First-principles data

monoclinic HfO<sub>2</sub> in No. 14, Rh<sub>i</sub>, net spin 1 μB at charge 0 and 0 μB at charge -1 by r²SCAN (remark: one charge is never the lowest (negative U); such energies were too low in their lab check) → vertical photoionization energy for electron emission from charge state -1 2.58 eV